{"formula": "Ba₄OTe₃", "sg": "Pm-3m, No. 221", "xc": "LDA", "hole eff. mass (directional harmonic avg.) [m₀]": 1.144}